Computed values

Task: estimate the DFT-PBEsol result for a slab model of the (110) surface of Sn (approximately 10 Å thick).
Answer: lattice constant a 3.176 Å, lattice constant b 8.231 Å, mean distance to the nearest neighbour 2.964 Å and height between the outermost atoms 8.073 Å